Relaxed structures from a DFT study of the etch step (*Ge)2(*GeH)Ge(OH) + HCl(g) → (*Ge)2(*GeH)GeCl + H2O(g) (HCl replacing OH) on Ge(100)-(2×1), with one OH and one H on each dimer, and every OH on the same side of the row

They can include metastable forms, forms that only their symmetry keeps from distorting, and reference structures, such as a clean host or a free molecule. Many lattices were held, and may come from another functional. Learned potentials proposed many of the starting structures, and made any amorphous part.

A slab (56 Ge, 24 H and 4 O atoms), relaxed in r2SCAN+rVV10 with the first 32 atoms held:
84
Lattice="11.3135 0 0 0 11.3135 0 0 0 27.5" pbc="T T F"
H 3.679 0.85 6.012
H 9.329 0.845 6
H 4.81 1.982 6.005
H 10.466 1.981 6.005
H 0.845 3.673 6
H 6.507 3.678 6.012
H 1.98 4.81 6.005
H 7.639 4.811 6.005
H 3.673 6.502 6
H 9.335 6.507 6.012
H 4.809 7.637 6.005
H 10.467 7.639 6.005
H 0.85 9.335 6.012
H 6.502 9.33 6
H 1.982 10.467 6.005
H 7.637 10.466 6.005
Ge 2.828 0 6.94
Ge 8.485 0 6.94
Ge 0 2.828 6.94
Ge 5.657 2.828 6.94
Ge 2.828 5.657 6.94
Ge 8.485 5.657 6.94
Ge 0 8.485 6.94
Ge 5.657 8.485 6.94
Ge 1.414 1.414 8.354
Ge 7.071 1.414 8.354
Ge 4.243 4.243 8.354
Ge 9.899 4.243 8.354
Ge 1.414 7.071 8.354
Ge 7.071 7.071 8.354
Ge 4.243 9.899 8.354
Ge 9.899 9.899 8.354
Ge 11.292 0.021 9.763
Ge 2.808 2.849 9.767
Ge 8.507 2.81 9.764
Ge 0.02 5.635 9.764
Ge 5.634 5.68 9.763
Ge 2.849 8.468 9.766
Ge 8.464 8.506 9.767
Ge 5.676 11.291 9.764
Ge 4.243 1.412 11.101
Ge 7.075 4.249 11.097
Ge 9.9 7.07 11.102
Ge 1.417 9.906 11.102
Ge 9.9 1.414 11.256
Ge 1.41 4.24 11.259
Ge 4.241 7.072 11.258
Ge 7.067 9.898 11.259
Ge 2.827 0.006 12.484
Ge 5.673 2.82 12.461
Ge 8.488 5.656 12.48
Ge 0.013 8.478 12.467
Ge 8.482 0.003 12.713
Ge 11.308 2.827 12.723
Ge 2.823 5.66 12.713
Ge 5.651 8.486 12.721
Ge 1.481 1.351 14.044
Ge 7.002 1.486 14.031
Ge 4.322 4.172 13.991
Ge 9.823 4.31 14.034
Ge 7.137 7.002 14.032
Ge 1.345 7.142 14.032
Ge 9.973 9.827 14.002
Ge 4.165 9.971 14.03
Ge 5.145 0.509 15.292
Ge 3.39 2.311 15.259
Ge 7.969 3.339 15.304
Ge 6.188 5.116 15.267
Ge 10.803 6.163 15.294
Ge 9.037 7.957 15.258
Ge 2.314 8.995 15.3
Ge 0.532 10.774 15.271
H 5.505 0.15 16.751
H 8.348 2.962 16.753
H 11.171 5.805 16.751
H 2.689 8.623 16.753
O 0.112 0.023 16.932
O 3.08 2.967 16.915
O 5.752 5.675 16.925
O 8.689 8.581 16.917
H 5.155 5.044 17.347
H 2.556 2.355 17.447
H 8.131 7.971 17.415
H 10.82 10.718 17.361

A slab (1 Cl, 56 Ge, 25 H and 4 O atoms), relaxed in r2SCAN+rVV10 with the first 32 atoms held:
86
Lattice="11.3135 0 0 0 11.3135 0 0 0 27.5" pbc="T T F"
H 3.679 0.85 6.012
H 9.329 0.845 6
H 4.81 1.982 6.005
H 10.466 1.981 6.005
H 0.845 3.673 6
H 6.507 3.678 6.012
H 1.98 4.81 6.005
H 7.639 4.811 6.005
H 3.673 6.502 6
H 9.335 6.507 6.012
H 4.809 7.637 6.005
H 10.467 7.639 6.005
H 0.85 9.335 6.012
H 6.502 9.33 6
H 1.982 10.467 6.005
H 7.637 10.466 6.005
Ge 2.828 0 6.94
Ge 8.485 0 6.94
Ge 0 2.828 6.94
Ge 5.657 2.828 6.94
Ge 2.828 5.657 6.94
Ge 8.485 5.657 6.94
Ge 0 8.485 6.94
Ge 5.657 8.485 6.94
Ge 1.414 1.414 8.354
Ge 7.071 1.414 8.354
Ge 4.243 4.243 8.354
Ge 9.899 4.243 8.354
Ge 1.414 7.071 8.354
Ge 7.071 7.071 8.354
Ge 4.243 9.899 8.354
Ge 9.899 9.899 8.354
Ge 11.293 0.019 9.765
Ge 2.809 2.849 9.766
Ge 8.501 2.808 9.767
Ge 0.021 5.639 9.761
Ge 5.636 5.679 9.767
Ge 2.847 8.463 9.766
Ge 8.463 8.506 9.767
Ge 5.681 11.293 9.762
Ge 4.244 1.409 11.098
Ge 7.067 4.244 11.109
Ge 9.903 7.074 11.099
Ge 1.414 9.897 11.101
Ge 9.893 1.409 11.255
Ge 1.414 4.246 11.254
Ge 4.249 7.074 11.263
Ge 7.063 9.894 11.261
Ge 5.651 2.823 12.484
Ge 8.488 5.662 12.472
Ge 0.001 8.486 12.479
Ge 2.859 11.282 12.466
Ge 0.002 2.822 12.7
Ge 2.824 5.668 12.716
Ge 5.649 8.491 12.738
Ge 8.48 11.304 12.719
Ge 1.494 1.329 13.968
Ge 6.978 1.457 14.032
Ge 4.263 4.147 14.043
Ge 9.85 4.319 14.011
Ge 7.169 7.039 14.037
Ge 1.351 7.153 14.031
Ge 9.958 9.821 14.037
Ge 4.172 9.956 14.072
Ge 6.247 5.063 15.128
Ge 0.546 10.793 15.239
Ge 5.136 0.501 15.331
Ge 3.335 2.253 15.292
Ge 8.013 3.297 15.269
Ge 10.837 6.147 15.299
Ge 9.074 7.916 15.316
Ge 2.302 9.002 15.32
H 11.203 5.761 16.747
H 5.517 0.172 16.786
H 8.304 3.025 16.764
Cl 5.646 8.356 16.814
H 2.608 8.645 16.785
O 0.214 0.169 16.878
O 2.819 2.747 16.94
O 5.786 5.578 16.96
H 5.703 6.672 16.984
O 8.753 8.295 17.031
H 7.794 8.468 17.138
H 2.129 2.15 17.261
H 11.046 10.86 17.437
H 6.455 5.322 17.61
